Formula & Symmetry & Case & Method & Conduction band minimum below the vacuum level [eV] \\
\hline
ScInN$_{2}$(110) surface & P4/mmm, #123 & thickness t = 9.1 Å & hybrid DFT (HSE06) & 3.4 \\